Computed values

| compound | theory | remark | result |
|---|---|---|---|
| Al0.1875Ga0.8125As/Al0.8125Ga0.1875As0.625Sb0.375 on GaAs(001) | HSE06 with spin–orbit coupling | - | E_c(Al₀.₈₁₂₅Ga₀.₁₈₇₅As₀.₆₂₅Sb₀.₃₇₅) - E_c(Al₀.₁₈₇₅Ga₀.₈₁₂₅As) 0.0308 eV; E_v(Al₀.₁₈₇₅Ga₀.₈₁₂₅As) - E_v(Al₀.₈₁₂₅Ga₀.₁₈₇₅As₀.₆₂₅Sb₀.₃₇₅) -0.330 eV; calculated bandgap of Al₀.₁₈₇₅Ga₀.₈₁₂₅As 1.53 eV; calculated bandgap of Al₀.₈₁₂₅Ga₀.₁₈₇₅As₀.₆₂₅Sb₀.₃₇₅ 1.23 eV |
| junction between In₀.₀₆₂₅Al₀.₉₃₇₅As₀.₃₁₂₅P₀.₆₈₇₅ and In₀.₁₈₇₅Al₀.₀₆₂₅Ga₀.₇₅P (substrate: GaAs(001)) | HSE06 with spin–orbit coupling | - | E_c(In₀.₁₈₇₅Al₀.₀₆₂₅Ga₀.₇₅P) - E_c(In₀.₀₆₂₅Al₀.₉₃₇₅As₀.₃₁₂₅P₀.₆₈₇₅) 0.306 eV; E_v(In₀.₀₆₂₅Al₀.₉₃₇₅As₀.₃₁₂₅P₀.₆₈₇₅) - E_v(In₀.₁₈₇₅Al₀.₀₆₂₅Ga₀.₇₅P) -0.357 eV; calculated bandgap of In₀.₀₆₂₅Al₀.₉₃₇₅As₀.₃₁₂₅P₀.₆₈₇₅ 1.92 eV; calculated bandgap of In₀.₁₈₇₅Al₀.₀₆₂₅Ga₀.₇₅P 1.86 eV |
| junction between CdS and Zn₀.₇₅Cd₀.₂₅S₀.₅Te₀.₅ (substrate: InP(110)) | HSE06 with spin–orbit coupling | - | E_c(Zn₀.₇₅Cd₀.₂₅S₀.₅Te₀.₅) - E_c(CdS) 0.677 eV; E_v(CdS) - E_v(Zn₀.₇₅Cd₀.₂₅S₀.₅Te₀.₅) -0.952 eV; calculated bandgap of CdS 2.09 eV; calculated bandgap of Zn₀.₇₅Cd₀.₂₅S₀.₅Te₀.₅ 1.81 eV |
| junction between β-Ga₀.₇₅Al₁.₂₅O₃ and β-Al₁.₅In₀.₂₅Ga₀.₂₅O₃ (substrate: β-Al₀.₅Ga₁.₅O₃(010)) | a dielectric-dependent hybrid with spin–orbit coupling | - | E_c(β-Al1.5In0.25Ga0.25O3) - E_c(β-Ga0.75Al1.25O3) -0.354 eV; calculated bandgap of β-Ga0.75Al1.25O3 6.53 eV; calculated bandgap of β-Al₁.₅In₀.₂₅Ga₀.₂₅O₃ 6.30 eV |
| junction between Ca₀.₅Sr₀.₅HfO₃ and SrTiO₃ (substrate: CaZrO₃(001)) | a dielectric-dependent hybrid with spin–orbit coupling | this method failed a lab check: barrier for electrons | E_c(SrTiO3) - E_c(Ca0.5Sr0.5HfO3) -2.37 eV |
| junction between AlAs and Al₀.₂₅Ga₀.₇₅As₀.₈₇₅P₀.₁₂₅ (substrate: GaAs(001)) | HSE06 with spin–orbit coupling | - | E_c(Al₀.₂₅Ga₀.₇₅As₀.₈₇₅P₀.₁₂₅) - E_c(AlAs) 0.143 eV; E_v(AlAs) - E_v(Al₀.₂₅Ga₀.₇₅As₀.₈₇₅P₀.₁₂₅) -0.398 eV; calculated bandgap of AlAs 1.97 eV; calculated bandgap of Al₀.₂₅Ga₀.₇₅As₀.₈₇₅P₀.₁₂₅ 1.72 eV |
| junction between InAs and AlSb₀.₆₂₅As₀.₃₇₅ (substrate: In₀.₆₈₇₅Al₀.₃₁₂₅As(001)) | HSE06 with spin–orbit coupling | - | E_c(AlSb0.625As0.375) - E_c(InAs) 1.15 eV; E_v(InAs) - E_v(AlSb0.625As0.375) 0.0262 eV; calculated bandgap of InAs 0.318 eV; calculated bandgap of AlSb0.625As0.375 1.49 eV |
| junction between GaSb₀.₃₇₅As₀.₆₂₅ and GaSb (substrate: GaAs₀.₃₁₂₅Sb₀.₆₈₇₅(110)) | HSE06 with spin–orbit coupling | - | E_c(GaSb) - E_c(GaSb0.375As0.625) 0.618 eV; E_v(GaSb0.375As0.625) - E_v(GaSb) -0.387 eV; calculated bandgap of GaSb0.375As0.625 0.331 eV; calculated bandgap of GaSb 0.562 eV |